Simulation summary

Formula  System  Functional  Remark  Log10 of the uptake rate on Ru(0001) over that on hydroxylated Si3N4 (150 °C)
bare Ru(0001) versus β-Si3N4(0001) with 6.0 OH and 6.0 NH per nm²  initial uptake of tricarbonyl(trimethylenemethane)ruthenium after the inhibitor butanal (100 Pa; a layer with a one-molecule gap in each cell wherever it stays), precursor at 10 Pa  transition-state theory on rev-vdW-DF2//r2SCAN+rVV10 (no better than guessing on published processes)  this method missed its lab check on sticking probabilities; first steps on ideal surfaces, not a film's selectivity; the slab has a lower form; this approach missed its lab check on selectivity; uptake on Ru(0001) is rough; uptake on hydroxylated Si3N4 may be too low  10.9